Simulation summary

Compound, Symmetry, System, Functional, Mean atomic volume [Å³/atom]
Cd2BeS2Se, P3m1, -, PET-OMAD-S (machine-learned potential), 22.1
tetragonal Pb2MnO3F, "P4/nmm, no. 129", -, PBE+U, 15.0
orthorhombic InAuO, "Cmme, no. 67", -, GGA-PBEsol, 19.7
trigonal Mo2Se3Te, "P3m1, no. 156", -, MACE-MPA-0+D3(BJ) (machine-learned potential), 21.3
monoclinic In2GaAl3N6, "Cm, no. 8", (001) in-plane biaxial strain of -1.5%, GGA-PBEsol, 11.9
TiSnTe4, P2/m, at 4 GPa, PBE+D3(BJ), 26.2
orthorhombic AgInSTe, "I2_12_12_1, no. 24", -2.25% uniaxial deformation along [010], GGA-PBEsol, 28.0
NbW, Pm-3m, -, WC, 16.6